Simulation summary

With r2SCAN+rVV10, we obtain for the band of the Si-N stretch of NH2 bonded to Si (mixed with the motion of the slab's own bonds; 3 modes per cell) at the reacting site before the step N-H* + Hf(NEtMe)4 → N-Hf(NEtMe)3* + HNEtMe on NH2/NH-terminated β-Si3N4(0001) (6.0 NH2 nm⁻², 6.0 NH nm⁻²) (cell area 1.5 nm²) (remark: such values missed their lab check in r2SCAN+rVV10) an intensity-weighted mean harmonic frequency of 832 1/cm and a harmonic band position after H → D exchange of 789 1/cm. Calculations on the first intermediate in the aqueous cleavage of the W-O bond of WO2(OH)-OWO2OH (a cluster model of WO3) by NH2OH (by its O) (3 further explicit waters, etchant at 1 mol/L, a path on which the metal first binds the new group; at this point: with the bond whole and a new group other than water on the metal) with ωB97M-V/SMD//B3LYP-D4 yield a WBI(W–O_leaving) of 0.64, a central W atomic charge (IAO) of 2.05 e and an IAO charge q(O) of the leaving atom of -0.82 e. Calculations on Al on Si's site next to As on Si's site in diamond cubic Si (space group Fd-3m) (charge 0, atom: As with 3 Si at 2.40 Å and 1 Al at 2.48 Å, part of the defect) with PBEsol ΔSCF on r2SCAN geometries (remark: such values missed their lab check; one k-point can split like atoms by about 0.3 eV) yield a ΔEB(As 3d) relative to As_Si (q = +1) of -0.63 eV. With optB88-vdW//r2SCAN+rVV10, we obtain for the reaction O-H* + MoCl5 → O-MoCl4* + HCl at a full inhibitor layer of aniline (bound by aniline + OH* → C6H6N* + H2O; 4.5 per nm²) on a-Al2O3 slab with 7.2 surface OH per nm² (1.11 nm² supercell) (remark: not checked against measurements; from a constrained structure, not a true saddle; one patch of a glass that a learned potential made; the slab has a lower form) an ETS relative to the separated reactants of 3.59 eV, a transition-state energy relative to the adsorbed state of 4.34 eV and a ΔE‡ shift of the TS level by the inhibitor (inhibited − uninhibited, best site on each) of 4.82 eV. With DFT (PBEsol), we obtain for monoclinic Hf0.5Zr0.5O2, space group P21/c, with Ti substituted on 6.25% of the cation sublattice (εxx = εyy = +2% referred to the polar phase's (001) plane, this phase's own lowest-energy orientation, one SQS realization, Hf15Zr15Ti2O64) (remark: not checked against measurements) a relative energy (polar Pca2_1 film = 0) of -86.5 meV per formula unit. With r2SCAN meta-GGA, we obtain for Ni on the Sc sublattice at the Σ5 (210)[001] symmetric tilt GB of Cu3Au-type Al3Sc (solute coverage of one atom per 1.12 nm²) (remark: not checked against measurements; the solute relaxes over 1 Å off that site) an E_seg,min (from a substitutional site in bulk Al3Sc, negative if bound) of -1.21 eV. With HSE06 hybrid DFT, we obtain for a Ti_{i} center in zinc blende AlSb (remark: a lower state may be missing; a charge may not be stable; this method missed its lab check) an upper limit of the stable charge-state range of 2 e. Calculations on the electron-impact fragmentation of Pt(C2H4)(CO)2 gas into the anion Pt(CO)2⁻ and the cation C2H4⁺ with r2SCAN-D4//ωB97X-D3(BJ) (remark: not checked against measurements) yield a minimum energy thermochemically required for the reaction at 0 K of 10.24 eV. Calculations on O interstitial in amorphous InGaZnO4 (at a site where it rests at charge 0 as a peroxide ion, with O bonded to In at 2.15 Å, Ga at 2.20 Å, In at 2.30 Å, and O bonded to Ga at 1.95 Å, Zn at 2.13 Å, Fermi level at the conduction band minimum, against ½O2) with HISS (remark: a learned potential made the glass; not checked against measurements, and a related check on crystals missed; one site in one model; includes a lasting rearrangement of the glass) yield a formation energy in charge state -2 of -1.11 eV. With rev-vdW-DF2, we obtain for substitutional In on one Si site 0.5 Å below the Si-terminated (112) surface of tetragonal WSi2 (remark: this method missed its lab check on pure metals) a reaction energy of In-for-Si substitution by InH3 gas, with 3/2 H2(g) and solid Si as by-products of -1.80 eV and a ΔE_seg (this site minus the equivalent site at 4.4 Å depth) of -2.04 eV. With ωB97M-V/SMD//B3LYP-D4 with no outer waters, we obtain for the [Pt(OH)4]²⁻ anion in water (square-planar geometry, singlet state) a Wiberg bond order of the Pt–hydroxide bond of 0.42. Calculations on the gas-phase protolysis Pt(MeCp)(CH3)3 + HCl → Pt(MeCp)(CH3)2Cl + CH4 with ωB97M-V//ωB97X-D3(BJ) (remark: this method missed its lab check on activation energies) yield a ΔHTS (298 K, singlet, step 1 of 2, vs. separated reactants) of 105.5 kJ/mol. With RPBE, we obtain for the Σ85 (760)[001] symmetric tilt grain boundary in fcc Al (remark: the same calculation in r2SCAN missed its lab check; may depend on the cell's size) a grain-boundary energy, γGB of 0.284 J/m2. With rev-vdW-DF2//r2SCAN+rVV10, we obtain for the reaction Zr(acac)2* + 2 F* → Zr vacancy + ZrF2(acac)2(g) at a top Zr atom (originally bonded to 6 F) on β-ZrF4(100) surface (1.54 nm² surface cell) (remark: not checked against measurements; crowded by its periodic images) an energy cost of releasing the etch product from the surface into the gas phase of 3.33 eV. With r2SCAN+rVV10, we obtain for the reaction HfCl4 → HfCl3* + Cl* at a full inhibitor layer of butylphosphonic acid (bound by BuPO3H2 → PC4H10O3* + H*; 3.8 per nm²), less one molecule per cell, on clean C54-TiSi2(001) surface (1.57 nm² supercell) (remark: not checked against measurements; an unconfirmed saddle; other bonds change too; the slab has a lower form) an ETS relative to the separated reactants of -1.54 eV, a transition-state energy relative to the adsorbed state of 0.40 eV and a ΔE‡ shift of the TS level by the inhibitor (inhibited − uninhibited, best site on each) of 1.85 eV. With harmonic transition-state theory on rev-vdW-DF2, we obtain for the reaction Ru(Me-amd)2(CO)2* → Ru(CH3NC(CH3)NCH2)(Me-amd)(CO)2* + H* on Ru(0001) precovered with 5.0 H per nm² (1.59 nm² cell, Me-amd: N,N'-dimethylacetamidinate) (remark: this method missed its lab check on clean surfaces' barriers; the search may have missed a lower arrangement of the layer; may be too fast, as any rise to the separated fragments isn't counted) a log10 k_fwd (s⁻¹) at 200 °C of 7.8, a log10 k_fwd (s⁻¹) at 300 °C of 8.8, a log10 k_fwd (s⁻¹) at 400 °C of 9.6 and a log10 of the unblocked reaction probability per gas-surface encounter at 300 °C (no blocking by the layer) of 0.0. With HSE06 hybrid DFT, we obtain for a Si_{Hf} center in m-HfO2 (ground-state configuration in each charge state) (remark: the supercell may bias an open shell's anisotropy; not checked against measurements) a shift of the defect formation energy on -1.5% hydrostatic volume change, q = -1, Fermi level pinned at the valence band maximum of 86 meV, a shift of the defect formation energy on +1.5% hydrostatic volume change, q = -1, Fermi level pinned at the valence band maximum of -72 meV, a formation enthalpy change of the defect in charge state -1 with -2% equibiaxial strain in the (001) plane, Fermi energy at the valence-band edge of 44 meV, a formation enthalpy change of the defect in charge state -1 with +2% equibiaxial strain in the (001) plane, Fermi energy at the valence-band edge of -122 meV, a change in defect formation energy at -1% strain under uniaxial stress along [100], charge state -1, Fermi level at the VBM of 74 meV and a change in defect formation energy at +1% strain under uniaxial stress along [100], charge state -1, Fermi level at the VBM of -76 meV. With r2SCAN+rVV10, we obtain for rutile-structured TiO2 with 2 scandium substituted for titanium and 1 missing oxygen atom per 8 formula units (most stable configuration found, (001)-oriented film, -2% in-plane biaxial strain, Imm2 symmetry) (remark: not checked against measurements) an O-projected weight of the valence band edge of 0.99, a titanium character of the conduction-band-edge states of 0.90 and an oxygen character of the conduction-band-edge states of 0.08. Calculations on an O atom (bonded to 1 H at 0.97 Å, 1 Zn at 2.21 Å and 2 In at 2.25 to 2.27 Å; bonded to the added H; 1.8 Å into the amorphous InGaZnO4 from the interface) at an O vacancy with added H (charge +2; spin moment 1 μB; 1.4 Å into the amorphous InGaZnO4 from the interface) in a stack of a-SiO2-coated a-InGaZnO4 with HSE06 ΔSCF (remark: atoms' shifts narrowly missed their lab check; one small model of the interface; the mean of any spin-split line; includes a wider rearrangement of the stack; atoms move off their sites; the passivant doesn't stay bonded at the defect) yield a defect-induced shift in the O 1s binding energy of the same atom of 2.30 eV. Calculations on the reaction of SiH(SiH3)2-SiH3 with H2O2/HCl in water (Si-Si bond oxidation, silicon cluster model) (one-step oxidation mechanism, with 3 additional explicit waters, etchant as a preformed complex at 1 M) with PBE0-D3(BJ)/SMD//B3LYP-D4 (remark: this method missed its lab check; the change with temperature is unreliable) yield a log10 of the pseudo-first-order Eyring rate constant per bond in s⁻¹ at 80 °C and 1 mol/L preassociated etchant of -7.5. With DFT (PBEsol), we obtain for the band of the bend of OH bonded to Si (the 3rd highest in wavenumber of 3 such; one mode per cell) at the reacting site after the step O-H* + SiMe2(NMe2)2 → O-SiMe2(NMe2)* + HNMe2 on α-cristobalite SiO2(101) with a single-silanol density of 4.9 nm⁻² (cell area 1.6 nm²) (remark: not checked against measurements; the product may have lower forms) an integrated IR absorption intensity per cell, polarised along the surface normal of 19 km/mol. Calculations on an F atom (bonded to Mo; 3.0 Å above the adsorbate-free surface's top heavy atom) of intact adsorbed MoF6 on bare NiSi(010), in the setting Pnma, whose b is the shortest axis (coverage 0.89 per nm²) with PBEsol ΔSCF on r2SCAN+rVV10 geometries (remark: its lab check passed, but had no case like this; the thin slab distorts; the surface is metastable, as it has a lower form; partly dissociated, with a bond stretched by over 18%; at best metastable, as a reacted form is lower) yield a F 1s binding energy (referenced to the Fermi level, calibrated to one measured line) of 684.22 eV. With r2SCAN+rVV10//rev-vdW-DF2, we obtain for SiHBr* on Si-terminated NbSi2(10-12) (remark: the same calculation in rev-vdW-DF2 missed its lab check) a formation energy (gas-phase references: SiH4, HBr, H2) of -1.76 eV. With ωB97M-V//ωB97X-D3(BJ), we obtain for the gas-phase ion-pair formation e⁻ + AlMe2(PH3) → AlMe2⁻ + PH3⁺ + e⁻ (remark: not checked against measurements) a minimum energy thermochemically required for the reaction at 0 K of 9.24 eV.